Computed values

| compound | symmetry | case | method | remark | theoretical largest energy gap near the Fermi level [eV] | theoretical HOMO-LUMO gap [eV] |
|---|---|---|---|---|---|---|
| In2Ga2SeTe3 | P3m1 | neutral Ga-on-In antisite (site 2 of 2), 32-atom cell | r2SCAN50 | doubtful | 2.197 | 2.197 |